Calculated properties

## InGaZnO4 (amorphous, quench rate = 3 K/ps), O atom (bonded to 1 In, 1 Ga and 2 Zn; 3.09 Å from the defect) at an O vacancy holding one H (charge +1; as H on metal; the missing O was bonded to 1 Ga and 3 Zn; nearest metals Ga at 1.8 Å, Zn at 1.9 Å, Zn at 2.9 Å, Zn at 3.1 Å and Ga at 3.3 Å)
LAK on r2SCAN geometries results
remark: such values missed their lab check; a learned potential made the glass; includes a lasting rearrangement of the glass
¹⁷O C_Q: 2.51 MHz